{"compound": "amorphous form of Ga2O3", "system": "Ga atom (bonded to 5 O; 3.89 Å from the defect) at an O vacancy (charge 0; the missing O was bonded to 3 Ga; nearest metals Ga at 1.2 Å, Ga at 1.9 Å, Ga at 2.5 Å, Ga at 3.3 Å and Ga at 3.4 Å)", "method": "r²SCAN", "remark": "not checked against measurements; a learned potential made the glass; includes a lasting rearrangement of the glass; with the core hole its sign may differ", "initial-state Ga 1s core-level shift (CLS) from the mean Ga binding energy in the defect-free film [eV]": -0.05, "Ga 1s binding energy shift in the initial-state approximation, relative to the same atom without the defect [eV]": 0.23}
{"compound": "As-doped 2H-MoSe2 (P63/mmc) with 2.08% of Se sites substituted (6.7×10²⁰ cm⁻³)", "system": "bulk layered structure, superlattice of neutral dopant atoms, dopant-free r2SCAN+rVV10 cell parameters", "method": "r2SCAN on r2SCAN+rVV10 geometries", "remark": "the same calculation in HSE06 missed its lab check", "relative spin-orbit correction to the hole conductivity mass (host bands held rigid, equal hole density) [%]": 0.0}
{"compound": "ferroelectric orthorhombic HfO2", "system": "diffusion of Hf-site Ti via Hf vacancies, path: the lowest for long-range travel along one line, charge -4", "method": "GGA-PBEsol", "remark": "a rival form or path lies close; not checked against measurements", "lowest principal value of the elastic dipole difference, saddle point minus orientation-averaged ground state (positive = expansive) [eV]": -13.1, "intermediate principal component of the activation elastic dipole, saddle point minus orientation-averaged ground state (positive if it expands the crystal) [eV]": -11.4, "max. principal value of the migration dipole tensor, transition state minus orientational average of the ground state (> 0 for expansion) [eV]": 7.3}
{"compound": "RhAl", "space_group": "Pm-3m", "system": "Ti on Rh's site", "method": "RPBE", "remark": "not checked against measurements; it's magnetic in only some functionals", "relative formation energy of Ti (most stable site = 0) under extreme Rh-rich conditions, at which a native defect forms at no energy cost [eV]": 3.39, "relative formation energy of Ti (most stable site = 0) under extreme Al-rich conditions, at which a native defect forms at no energy cost [eV]": 0.36, "formation energy above that of the most favorable Ti site, for chemical potentials at the middle of their allowed range [eV]": 1.88}